First-principles data

Task: estimate the B3LYP-D4/C-PCM result for the first transition state in the aqueous cleavage of the Si-N bond of Si(OH)3-NH2 (a cluster model of silicon nitride) by OH⁻ with N(CH3)4⁺ (3 further explicit waters, etchant at 1 mol/L, its parts already together, associative path; at this point: Si-O forms).
Answer: r(Si–N_leaving) 1.726 Å, magnitude of the unstable-mode frequency 131 cm-1, length of the partially formed Si-O bond 2.463 Å and angle of the bond being formed to the leaving-group bond 79 degrees

Q: What does B3LYP-D4/C-PCM give for the first intermediate in the aqueous cleavage of the Si-N bond of SiF3-NHSiH3 (a cluster model of silicon nitride) by HF2⁻ with NH4⁺ (3 further explicit waters, etchant at 1 mol/L, its parts already together, associative path; at this point: adduct)?
A: The r(Si–N_leaving) is 1.728 Å.

Q: What does B3LYP-D4/C-PCM give for the third intermediate in the aqueous cleavage of the Si-N bond of Si(OSiH3)3-NHSiH3 (a cluster model of silicon oxynitride) by water (3 further explicit waters, in pure water, associative path; at this point: adduct)?
A: The r(Si–N_leaving) is 2.059 Å.

Q: What does ωB97X-D3(BJ) give for the gas-phase reaction Si(CH3)2(N(CH3)2)2 + Si(NH2)(OSiH3)3 → Si(CH3)2(N(CH3)2)(NHSi(OSiH3)3) + HN(CH3)2 (second reactant: a molecular model of an amino group on oxide; surface modeled: silicon oxynitride)?
A: The internuclear separation of the reacting Si–N bond in the first reactant is 1.73 Å, the Si–N Mayer bond order in the first reactant (reacting bond) is 1.09, the first reactant's Hirshfeld charge on silicon is 0.43 e, the d(H–N) of the reacting bond in the second reactant is 1.01 Å and the Mayer bond order of the reacting H-N bond in the second reactant is 0.93.

Q: What does ωB97X-D3(BJ) give for the reactant complex of the gas-phase reaction Si(CH3)3(NHSi(CH3)3) + Si(O)(OSiH3)2 → Si(CH3)3(NHSi(OSiH3)2(OSi(CH3)3)) (singlet; second reactant: a molecular model of a silanone, which is an Si=O; surface modeled: silica)?
A: The Si–N distance (bond broken in the reaction) is 1.85 Å, the Mayer bond order for the silicon–nitrogen bond that undergoes cleavage in the reaction is 0.79, the separation of the silicon and oxygen atoms between which the reaction forms a bond is 3.06 Å, the Mayer bond order for the silicon–oxygen bond established in the course of the reaction is 0.06, the separation of the silicon and nitrogen atoms between which the reaction forms a bond is 1.88 Å and the Mayer bond order for the silicon–nitrogen bond established in the course of the reaction is 0.73.

Task: estimate the ωB97X-D3(BJ) result for gaseous Si(NHtBu) (name: (tert-butylamido)silicon).
Answer: internuclear separation R(Si–N) 1.703 Å

Task: estimate the B3LYP-D4/C-PCM result for the second transition state in the aqueous cleavage of the Si-N bond of Si(OH)3-NHBH2 (a cluster model of SiBN) by HF (3 further explicit waters, etchant at 1 mol/L, associative path; at this point: Si-N breaks and H transfer).
Answer: r(Si–N_leaving) 1.925 Å and magnitude of the unstable-mode frequency 1089 cm-1

Q: What does B3LYP-D4/C-PCM give for the second intermediate in the aqueous cleavage of the Si-N bond of SiF3-NHSiH3 (a cluster model of silicon nitride) by OH⁻ with N(CH3)4⁺ (3 further explicit waters, etchant at 1 mol/L, its parts already together, associative path; at this point: adduct)?
A: The r(Si–N_leaving) is 1.982 Å, the Si-O bond length (entering group) is 1.616 Å and the entering group–reaction centre–leaving group bond angle is 94 degrees.

Q: What does B3LYP-D4/C-PCM give for the third saddle point on the path by which H3PO4 cleaves the Si–N bond of the silicon nitride model compound Si(NH2)3-NHSi(NH2)3 in water (3 further explicit waters, etchant at 1 mol/L, associative path; at this point: Si-N breaks)?
A: The r(Si–N_leaving) is 2.667 Å and the magnitude of the unstable-mode frequency is 94 cm-1.

Q: What does B3LYP-D4/C-PCM give for the intermediate in the aqueous cleavage of the Si-N bond of Si(CH2SiH3)(OH)2-NHSiH3 (a cluster model of SiCN) by HF (3 further explicit waters, etchant at 1 mol/L, associative path; at this point: adduct)?
A: The r(Si–N_leaving) is 2.068 Å, the Si-F bond length (entering group) is 1.712 Å and the entering group–reaction centre–leaving group bond angle is 174 degrees.

Task: estimate the B3LYP-D4/C-PCM result for the intermediate in the aqueous cleavage of the Si-N bond of Si(OSiH3)2(OH)-NHSiH3 (a cluster model of silicon oxynitride) by H3PO4 (3 further explicit waters, etchant at 1 mol/L, associative path; at this point: adduct).
Answer: r(Si–N_leaving) 1.991 Å

Task: estimate the B3LYP-D4/C-PCM result for the first transition state in the aqueous cleavage of the Si-N bond of SiF2-NH in the ring SiF2NH(SiH2NH)2 (a cluster model of silicon nitride) by acid hydrolysis with H3O⁺ (3 further explicit waters, etchant at 1 mol/L, associative path; at this point: Si-O forms).
Answer: r(Si–N_leaving) 1.714 Å, magnitude of the unstable-mode frequency 99 cm-1, length of the partially formed Si-O bond 2.310 Å and angle of the bond being formed to the leaving-group bond 84 degrees

Task: estimate the B3LYP-D4/C-PCM result for the second intermediate in the aqueous cleavage of the Si-N bond of Si(NH2)3-NHSiH3 (a cluster model of silicon nitride) by two HF (3 further explicit waters, etchant at 1 mol/L, its parts already together, associative path; at this point: adduct).
Answer: r(Si–N_leaving) 1.726 Å, Si-F bond length (entering group) 1.715 Å and entering group–reaction centre–leaving group bond angle 91 degrees

Q: What does B3LYP-D4/C-PCM give for the first intermediate in the aqueous cleavage of the Si-N bond of Si(OSiH3)(NH2)2-NHSiH3 (a cluster model of silicon oxynitride) by F⁻ (3 further explicit waters, etchant at 1 mol/L, associative path; at this point: adduct)?
A: The r(Si–N_leaving) is 1.745 Å, the Si-F bond length (entering group) is 1.796 Å and the entering group–reaction centre–leaving group bond angle is 90 degrees.

Task: estimate the B3LYP-D4/C-PCM result for the third transition state in the aqueous cleavage of the Si-N bond of Si(OH)3-NHSiH3 (a cluster model of silicon nitride) by HF2⁻ with NH4⁺ (3 further explicit waters, etchant at 1 mol/L, its parts already together, associative path; at this point: Si-N breaks).
Answer: r(Si–N_leaving) 2.942 Å and magnitude of the unstable-mode frequency 97 cm-1

Q: What does B3LYP-D4/C-PCM give for the first saddle point along the path for aqueous-phase Si–N cleavage by OH⁻ in a Si(NHSiH3)2(OH)–NHSiH3 cluster representing silicon nitride (3 further explicit waters, etchant at 1 mol/L, associative path; at this point: Si-O forms)?
A: The r(Si–N_leaving) is 1.725 Å, the magnitude of the unstable-mode frequency is 138 cm-1, the length of the partially formed Si-O bond is 2.491 Å and the angle of the bond being formed to the leaving-group bond is 81 degrees.

Task: estimate the ωB97X-D3(BJ) result for the gas-phase reaction Al(CH3CH(CH3)O)(CH3)2 + cyclo[NHSiH2NHSiH2] → Al(NHSiH2NHSiH2CH3)(CH3CH(CH3)O)(CH3) (second reactant: a molecular model of a silazane ring of two Si; surface modeled: silicon nitride) (remark: a structure keeps a stray imaginary mode).
Answer: d(Si–N) of the reacting bond in the second reactant 1.73 Å, Mayer bond order of the reacting Si-N bond in the second reactant 1.05 and second reactant's Hirshfeld charge on the reaction-site silicon atom 0.42 e

Task: estimate the B3LYP-D4/C-PCM result for the initial intermediate in the rupture of the Si-N bond of Si(OH)3-NH2, a molecular model of silicon nitride, by the OH⁻ anion in water (1 further explicit water, etchant at 1 mol/L, associative path; at this point: adduct).
Answer: r(Si–N_leaving) 1.768 Å

Q: What does B3LYP-D4/C-PCM give for the second transition state in the aqueous cleavage of the Si-N bond of Si(NH2)3-N(CH3)2 (a cluster model of SiCN) by water (3 further explicit waters, in pure water, associative path; at this point: Si-N breaks)?
A: The r(Si–N_leaving) is 2.712 Å and the magnitude of the unstable-mode frequency is 50 cm-1.

Q: What does B3LYP-D4/C-PCM give for the first transition state in the aqueous cleavage of the Si-N bond of Si(NH2)3-NH2 (a cluster model of silicon nitride) by water (helped by ethylenediamine) (3 further explicit waters, etchant at 1 mol/L, associative path; at this point: Si-O forms and H transfer)?
A: The r(Si–N_leaving) is 1.771 Å, the magnitude of the unstable-mode frequency is 733 cm-1, the length of the partially formed Si-O bond is 2.009 Å and the angle of the bond being formed to the leaving-group bond is 86 degrees.

Task: estimate the B3LYP-D4/C-PCM result for the first intermediate in the aqueous cleavage of the Si-N bond of Si(NH2)2F-NHSiH3 (a cluster model of silicon nitride) by HF (1 further explicit water, etchant at 1 mol/L, associative path; at this point: adduct).
Answer: r(Si–N_leaving) 1.724 Å

Q: What does B3LYP-D4/C-PCM give for TS3 for Si–N cleavage in Si(NH2)3-NHSi(OH)3 (Si3N4 cluster model) by HF2⁻ in water (3 further explicit waters, etchant at 1 mol/L, associative path; at this point: H transfer)?
A: The r(Si–N_leaving) is 2.079 Å and the magnitude of the unstable-mode frequency is 654 cm-1.

Q: What does B3LYP-D4/C-PCM give for the second transition state in the aqueous cleavage of the Si-N bond of Si(NH2)2(OH)-NHSiH3 (a cluster model of silicon nitride) by HF with HCl (3 further explicit waters, etchant at 1 mol/L, its parts already together, associative path; at this point: Si-O forms) (remark: the vibrations don't confirm a saddle)?
A: The r(Si–N_leaving) is 1.724 Å, the magnitude of the unstable-mode frequency is 18 cm-1, the length of the partially formed Si-O bond is 2.722 Å and the angle of the bond being formed to the leaving-group bond is 173 degrees.

Q: What does B3LYP-D4/C-PCM give for the second intermediate in the aqueous cleavage of the Si-N bond of Si(OH)3-NH2 (a cluster model of silicon nitride) by water (helped by NH4⁺) (3 further explicit waters, etchant at 1 mol/L, associative path; at this point: adduct)?
A: The r(Si–N_leaving) is 1.982 Å.